C diffusion along the Σ19 (116)[1-10] symmetric tilt grain boundary in bcc Mo | r2SCAN meta-GGA (remark: this method missed its lab check) | migration activation energy E_m of the C interstitial along [11̄0] 1.04 eV | migration activation energy E_m of the C interstitial along [331̄] 3.42 eV
C diffusion along the Σ17 (410)[001] symmetric tilt grain boundary in fcc Ag | r2SCAN meta-GGA (remark: this method missed its lab check) | migration activation energy E_m of the C interstitial along [001] 0.35 eV | migration activation energy E_m of the C interstitial along [14̄0] 0.96 eV